RuNiGeSi (Pmn21), -3% uniaxial strain along [100], other dimensions held
functional: r²SCAN
⟨d_NN⟩: 2.348 Å
minimum distance from Ge to its nearest neighbors: 2.379 Å
maximum distance from Ge to its first-shell neighbors: 2.677 Å

MnBi2Te4 (manganese bismuth telluride), freestanding sheet, +1% equibiaxial in-plane strain
functional: RPBE
net magnetic moment μ: 0.71 μB per atom

GeSiO4 (#5)
functional: LDA
cell volume per atom: 14.8 Å³ per atom

InGaAlSb3 (indium gallium aluminum antimonide) (#156)
functional: LAK
ΔH_f: -0.27 eV atom⁻¹